| Compound | Symmetry | System | Theory | Result |
|---|---|---|---|---|
| c-boron nitride | - | applied [110]–[001] shear of +3.6% | GGA-PBEsol | median energy of the optical transitions 12.15 eV; energy relative to the unstrained cell 10.85 meV/atom; shear stress 16.43 GPa |
| GaHS | Amm2, #38 | - | rev-vdW-DF2 | volume 19.2 Å³/atom |